Q: What does GGA-PBEsol give for Ni<sub>2</sub>InP (space group Pmmn, orthorhombic)?
A: The modulus of elasticity in shear is 45 GPa and the E is 122 GPa.

Q: What does r²SCAN give for ZnGaAsS (space group Pmm2, orthorhombic)?
A: The modulus of elasticity in shear is 41 GPa and the E is 104 GPa.

Q: What does r²SCAN+rVV10 give for potassium pentavanadate (space group P-1, triclinic)?
A: The modulus of elasticity in shear is 10 GPa and the E is 26 GPa.

Q: What does r²SCAN+rVV10 give for Mg5Pd5Sb (space group Pmm2)?
A: The modulus of elasticity in shear is 29 GPa and the E is 79 GPa.

Q: What does r²SCAN give for Mg<sub>13</sub>O<sub>12</sub>(O<sub>2</sub>) (space group R-3, rhombohedral)?
A: The modulus of elasticity in shear is 111 GPa and the E is 270 GPa.

Q: What does r²SCAN+rVV10 give for Lu<sub>5</sub>Sn<sub>3</sub>O (space group P6<sub>3</sub>/mcm, hexagonal)?
A: The modulus of elasticity in shear is 62 GPa and the E is 151 GPa.

Q: What does r²SCAN give for MnIn<sub>2</sub>O<sub>4</sub> (space group Fd-3m, cubic)?
A: The modulus of elasticity in shear is 55 GPa and the E is 147 GPa.

Task: estimate the r²SCAN result for TbTeF (space group P213).
Answer: modulus of elasticity in shear 24 GPa and E 63 GPa

Task: estimate the GGA-PBEsol result for Sc3As2Te (space group P-3m1).
Answer: modulus of elasticity in shear 55 GPa and E 135 GPa

Q: What does r²SCAN+U give for CuSeO3 (space group Pbca)?
A: The modulus of elasticity in shear is 33 GPa and the E is 84 GPa.

Q: What does r²SCAN give for CaCoN (space group P4<sub>2</sub>/mmc, tetragonal)?
A: The modulus of elasticity in shear is 59 GPa and the E is 151 GPa.

Task: estimate the r²SCAN+U result for MgNiO<sub>2</sub> (space group P4/nmm, tetragonal).
Answer: modulus of elasticity in shear 122 GPa and E 300 GPa

Task: estimate the r²SCAN result for Zr<sub>2</sub>Rh<sub>5</sub>PtB (space group I4mm, tetragonal).
Answer: modulus of elasticity in shear 101 GPa and E 267 GPa

Q: What does r²SCAN give for Y<sub>5</sub>Ga<sub>2</sub>Pb<sub>13</sub> (space group Pmm2, orthorhombic)?
A: The modulus of elasticity in shear is 15 GPa and the E is 41 GPa.

Q: What does r²SCAN+rVV10 give for NiPtS<sub>2</sub>Cl<sub>2</sub> (space group R-3m, rhombohedral)?
A: The modulus of elasticity in shear is 22 GPa and the E is 56 GPa.

Q: What does r²SCAN+U give for Ta<sub>2</sub>V<sub>4</sub>O<sub>9</sub> (space group P-3c1, trigonal)?
A: The modulus of elasticity in shear is 69 GPa and the E is 184 GPa.

Task: estimate the r²SCAN result for In<sub>2</sub>GaAl<sub>2</sub>O<sub>6</sub>N (space group P6<sub>3</sub>mc, hexagonal).
Answer: modulus of elasticity in shear 97 GPa and E 251 GPa

Q: What does r²SCAN give for Ta<sub>5</sub>IrSi<sub>2</sub> (space group I4/mcm, tetragonal)?
A: The modulus of elasticity in shear is 112 GPa and the E is 290 GPa.

Q: What does r²SCAN give for Pr<sub>8</sub>YGa (space group P4/mmm, tetragonal)?
A: The modulus of elasticity in shear is 22 GPa and the E is 55 GPa.

Task: estimate the r²SCAN result for Co<sub>3</sub>Ge<sub>2</sub>As (space group P-62m, hexagonal).
Answer: modulus of elasticity in shear 82 GPa and E 212 GPa

Task: estimate the r²SCAN result for Ag<sub>2</sub>Au<sub>3</sub>In (space group R32, rhombohedral).
Answer: modulus of elasticity in shear 22 GPa and E 62 GPa

Q: What does r²SCAN+rVV10 give for NaNbS<sub>2</sub> (space group P6<sub>3</sub>/mmc, hexagonal)?
A: The modulus of elasticity in shear is 57 GPa and the E is 140 GPa.

Task: estimate the r²SCAN+U result for LiCuO<sub>2</sub> (space group C2/m, monoclinic).
Answer: modulus of elasticity in shear 49 GPa and E 126 GPa

Q: What does r²SCAN+rVV10 give for NdHf3S6 (space group Cmcm)?
A: The modulus of elasticity in shear is 40 GPa and the E is 101 GPa.